Simulation summary

HgNa2Rb2As2 [R-3m]; r²SCAN+rVV10; electron DOS effective mass: 0.27 mₑ; effective density of states in the conduction band at 300 K: 3.4e+18 cm⁻³; energy separation to the next conduction band: 1.96 eV; effective mass of holes: 2.1 mₑ; hole DOS mass mdh: 8.5 mₑ; effective density of states in the valence band at 300 K: 6.2e+20 cm⁻³
C10H11MnO3 [P2_1/m]; r²SCAN+rVV10; electron DOS effective mass: 7.4 mₑ; effective density of states in the conduction band at 300 K: 5e+20 cm⁻³; energy separation to the next conduction band: 0.00 eV; effective mass of holes: 15 mₑ; hole DOS mass mdh: 13 mₑ; effective density of states in the valence band at 300 K: 1.2e+21 cm⁻³
RbCrSnSe4 [Pm]; r²SCAN+rVV10; electron DOS effective mass: 0.84 mₑ; effective density of states in the conduction band at 300 K: 1.9e+19 cm⁻³; splitting between the lowest CB and the next like-spin CB: 1.11 eV; effective mass of holes: 1.0 mₑ; hole DOS mass mdh: 3.6 mₑ; effective density of states in the valence band at 300 K: 1.7e+20 cm⁻³
Co2Mn3CrP6O24 [P1]; r²SCAN+U; electron DOS effective mass: 1.6 mₑ; effective density of states in the conduction band at 300 K: 5.2e+19 cm⁻³; splitting between the lowest CB and the next like-spin CB: 0.39 eV; absolute energy difference between the majority- and minority-spin conduction band edges: 0.24 eV; effective mass of holes: 3.7 mₑ; hole DOS mass mdh: 2.8 mₑ
Sn2CaBaO6 [Pmn2_1]; r2SCAN; electron DOS effective mass: 0.34 mₑ; effective density of states in the conduction band at 300 K: 5e+18 cm⁻³; energy separation to the next conduction band: 2.74 eV; effective mass of holes: 3.7 mₑ; hole DOS mass mdh: 8.3 mₑ; effective density of states in the valence band at 300 K: 6e+20 cm⁻³
PuOBr [P4/nmm]; r2SCAN; electron DOS effective mass: 7.4 mₑ; effective density of states in the conduction band at 300 K: 5.1e+20 cm⁻³; splitting between the lowest CB and the next like-spin CB: 0.08 eV; effective mass of holes: 27 mₑ; hole DOS mass mdh: 33 mₑ; effective density of states in the valence band at 300 K: 4.8e+21 cm⁻³
Ni2ZrMgSb2 [I-42d]; r2SCAN; electron DOS effective mass: 1.8 mₑ; effective density of states in the conduction band at 300 K: 6e+19 cm⁻³; energy separation to the next conduction band: 0.00 eV; effective mass of holes: 0.44 mₑ; hole DOS mass mdh: 0.40 mₑ; effective density of states in the valence band at 300 K: 6.4e+18 cm⁻³
VCdRbBr6 [C2]; r²SCAN+U+rVV10; electron DOS effective mass: 9.2 mₑ; effective density of states in the conduction band at 300 K: 7e+20 cm⁻³; splitting between the lowest CB and the next like-spin CB: 1.20 eV; effective mass of holes: 17 mₑ; hole DOS mass mdh: 10 mₑ; effective density of states in the valence band at 300 K: 8.3e+20 cm⁻³
Sr2Ca2Sb2S [I4/mmm]; r²SCAN+rVV10; electron DOS effective mass: 0.36 mₑ; effective density of states in the conduction band at 300 K: 5.4e+18 cm⁻³; energy separation to the next conduction band: 0.27 eV; effective mass of holes: 0.51 mₑ; hole DOS mass mdh: 0.86 mₑ; effective density of states in the valence band at 300 K: 2e+19 cm⁻³
GaCa3N3 [P6_3/m]; r2SCAN; electron DOS effective mass: 0.27 mₑ; effective density of states in the conduction band at 300 K: 3.6e+18 cm⁻³; energy separation to the next conduction band: 1.19 eV; effective mass of holes: 1.7 mₑ; hole DOS mass mdh: 5.5 mₑ; effective density of states in the valence band at 300 K: 3.2e+20 cm⁻³
ErPrS3 [P2_1/m]; r2SCAN; electron DOS effective mass: 0.45 mₑ; effective density of states in the conduction band at 300 K: 7.5e+18 cm⁻³; energy separation to the next conduction band: 0.21 eV; effective mass of holes: 0.81 mₑ; hole DOS mass mdh: 0.84 mₑ; effective density of states in the valence band at 300 K: 1.9e+19 cm⁻³
VCdBiO5 [Pna2_1]; r2SCAN; electron DOS effective mass: 2.7 mₑ; effective density of states in the conduction band at 300 K: 1.1e+20 cm⁻³; energy separation to the next conduction band: 0.00 eV; effective mass of holes: 2.5 mₑ; hole DOS mass mdh: 2.7 mₑ; effective density of states in the valence band at 300 K: 1.1e+20 cm⁻³
Pu3CaCs4O12 [Im-3m]; r2SCAN; electron DOS effective mass: 9.2 mₑ; effective density of states in the conduction band at 300 K: 7e+20 cm⁻³; splitting between the lowest CB and the next like-spin CB: 0.00 eV; absolute energy difference between the majority- and minority-spin conduction band edges: 1.20 eV; effective mass of holes: 1.4 mₑ; hole DOS mass mdh: 1.2 mₑ
YPb2RbCl8 [P2/m]; r²SCAN+rVV10; electron DOS effective mass: 1.0 mₑ; effective density of states in the conduction band at 300 K: 2.6e+19 cm⁻³; energy separation to the next conduction band: 0.45 eV; effective mass of holes: 2.2 mₑ; hole DOS mass mdh: 2.6 mₑ; effective density of states in the valence band at 300 K: 1e+20 cm⁻³
CoTlRbO3 [P-1]; r²SCAN+U; electron DOS effective mass: 0.51 mₑ; effective density of states in the conduction band at 300 K: 9e+18 cm⁻³; splitting between the lowest CB and the next like-spin CB: 1.45 eV; effective mass of holes: 11 mₑ; hole DOS mass mdh: 12 mₑ; effective density of states in the valence band at 300 K: 1e+21 cm⁻³
Ba2Cm(BO3)2Cl [P2_1/m]; r2SCAN; electron DOS effective mass: 0.67 mₑ; effective density of states in the conduction band at 300 K: 1.4e+19 cm⁻³; splitting between the lowest CB and the next like-spin CB: 0.10 eV; effective mass of holes: 4.2 mₑ; hole DOS mass mdh: 4.6 mₑ; effective density of states in the valence band at 300 K: 2.5e+20 cm⁻³
MgH2P2O6·4H2O [P-1]; r²SCAN+rVV10; electron DOS effective mass: 1.0 mₑ; effective density of states in the conduction band at 300 K: 2.6e+19 cm⁻³; energy separation to the next conduction band: 0.88 eV; effective mass of holes: 3.5 mₑ; hole DOS mass mdh: 5.3 mₑ; effective density of states in the valence band at 300 K: 3.1e+20 cm⁻³
C14H15N5S [P-1]; r²SCAN+rVV10; electron DOS effective mass: 7.5 mₑ; effective density of states in the conduction band at 300 K: 5.2e+20 cm⁻³; energy separation to the next conduction band: 0.15 eV; effective mass of holes: 2.1 mₑ; hole DOS mass mdh: 2.2 mₑ; effective density of states in the valence band at 300 K: 8.2e+19 cm⁻³
K3BiPu2Se6 [C2/m]; r²SCAN+rVV10; electron DOS effective mass: 17 mₑ; effective density of states in the conduction band at 300 K: 1.8e+21 cm⁻³; splitting between the lowest CB and the next like-spin CB: 0.00 eV; hole DOS mass mdh: 20 mₑ; effective density of states in the valence band at 300 K: 2.2e+21 cm⁻³; E(VB) − E(VB−1) in the spin channel of the valence-band maximum: 0.00 eV
ZnBa2N2 [I4/mmm]; r2SCAN; electron DOS effective mass: 1.4 mₑ; effective density of states in the conduction band at 300 K: 4.3e+19 cm⁻³; energy separation to the next conduction band: 1.23 eV; effective mass of holes: 0.96 mₑ; hole DOS mass mdh: 2.2 mₑ; effective density of states in the valence band at 300 K: 8.4e+19 cm⁻³
Ir4BaSe8 [C2/m]; r2SCAN; electron DOS effective mass: 1.9 mₑ; effective density of states in the conduction band at 300 K: 6.4e+19 cm⁻³; energy separation to the next conduction band: 0.34 eV; effective mass of holes: 1.3 mₑ; hole DOS mass mdh: 2.5 mₑ; effective density of states in the valence band at 300 K: 1e+20 cm⁻³
UFeNaN3 [P2_1/m]; r2SCAN; electron DOS effective mass: 10 mₑ; effective density of states in the conduction band at 300 K: 8e+20 cm⁻³; splitting between the lowest CB and the next like-spin CB: 0.06 eV; effective mass of holes: 14 mₑ; hole DOS mass mdh: 13 mₑ; effective density of states in the valence band at 300 K: 1.2e+21 cm⁻³
Mo4SrBa3O16 [P1]; r2SCAN; electron DOS effective mass: 4.2 mₑ; effective density of states in the conduction band at 300 K: 2.2e+20 cm⁻³; energy separation to the next conduction band: 0.07 eV; effective mass of holes: 5.7 mₑ; hole DOS mass mdh: 8.4 mₑ; effective density of states in the valence band at 300 K: 6.1e+20 cm⁻³
CdI2-type nickel dioxide; r²SCAN+U+rVV10; electron DOS effective mass: 2.9 mₑ; effective density of states in the conduction band at 300 K: 1.3e+20 cm⁻³; energy separation to the next conduction band: 1.00 eV; effective mass of holes: 2.7 mₑ; hole DOS mass mdh: 12 mₑ; effective density of states in the valence band at 300 K: 1e+21 cm⁻³
ThPuO4 [R-3m]; r2SCAN; electron DOS effective mass: 12 mₑ; effective density of states in the conduction band at 300 K: 1.1e+21 cm⁻³; splitting between the lowest CB and the next like-spin CB: 0.00 eV; absolute energy difference between the majority- and minority-spin conduction band edges: 0.94 eV; effective mass of holes: 7.8 mₑ; hole DOS mass mdh: 9.4 mₑ
C15H15IN2O4 [Cc]; r²SCAN+rVV10; electron DOS effective mass: 13 mₑ; effective density of states in the conduction band at 300 K: 1.2e+21 cm⁻³; energy separation to the next conduction band: 0.00 eV; effective mass of holes: 11 mₑ; hole DOS mass mdh: 11 mₑ; effective density of states in the valence band at 300 K: 9.5e+20 cm⁻³
terbium iron garnet (Tb3Fe5O12); r²SCAN+U; electron DOS effective mass: 0.68 mₑ; effective density of states in the conduction band at 300 K: 1.4e+19 cm⁻³; splitting between the lowest CB and the next like-spin CB: 0.60 eV; absolute energy difference between the majority- and minority-spin conduction band edges: 0.64 eV; effective mass of holes: 1.7 mₑ; hole DOS mass mdh: 2.0 mₑ
manganese(II) hydrogen sulfate [P2_1/c]; r²SCAN+U; electron DOS effective mass: 0.56 mₑ; effective density of states in the conduction band at 300 K: 1.1e+19 cm⁻³; splitting between the lowest CB and the next like-spin CB: 0.19 eV; effective mass of holes: 11 mₑ; hole DOS mass mdh: 12 mₑ; effective density of states in the valence band at 300 K: 9.9e+20 cm⁻³
SrAg2S2 [P-3m1]; r2SCAN; electron DOS effective mass: 0.20 mₑ; effective density of states in the conduction band at 300 K: 2.3e+18 cm⁻³; energy separation to the next conduction band: 1.94 eV; effective mass of holes: 1.0 mₑ; hole DOS mass mdh: 1.9 mₑ; effective density of states in the valence band at 300 K: 6.8e+19 cm⁻³
ScHgCsF6 [P312]; r2SCAN; electron DOS effective mass: 1.0 mₑ; effective density of states in the conduction band at 300 K: 2.5e+19 cm⁻³; energy separation to the next conduction band: 2.80 eV; effective mass of holes: 13 mₑ; hole DOS mass mdh: 15 mₑ; effective density of states in the valence band at 300 K: 1.5e+21 cm⁻³
SnUIn2O8 [Cmmm]; r2SCAN; electron DOS effective mass: 23 mₑ; effective density of states in the conduction band at 300 K: 2.8e+21 cm⁻³; energy separation to the next conduction band: 0.39 eV; effective mass of holes: 2.5 mₑ; hole DOS mass mdh: 4.0 mₑ; effective density of states in the valence band at 300 K: 2e+20 cm⁻³
LiTl2AgTe4 [I-4]; r²SCAN+rVV10; electron DOS effective mass: 0.073 mₑ; effective density of states in the conduction band at 300 K: 5e+17 cm⁻³; energy separation to the next conduction band: 0.97 eV; effective mass of holes: 0.60 mₑ; hole DOS mass mdh: 1.7 mₑ; effective density of states in the valence band at 300 K: 5.8e+19 cm⁻³